Computed values

PET-OMat-S (machine-learned potential) run on CoNi5O6 [P-3m1] finished: minimum optical phonon frequency ω_min at the Γ point (imaginary modes negative) = 82.11 cm⁻¹
GGA-PBEsol run on Ba2CeMoO6 [P4/mmm] finished: calculated band-gap energy = 0.00 eV